Calculations on the lithium–oxygen complex (LiAl–ON) in AlN (charge +1, spin 1, about Cs symmetry, nucleus: Al with 4 N at 1.87 to 1.89 Å, 1.89 Å from the atom with the most spin, mean of 2 alike, the higher in isotropic coupling's size of 2 such) with r²SCAN on HSE06 geometries (remark: the isotropic part lacks core polarization) yield an isotropic component of the aluminum-27 hyperfine interaction of -13.0 MHz and a ²⁷Al anisotropic hyperfine constant b (A∥ = a + 2b) of 0.33 MHz.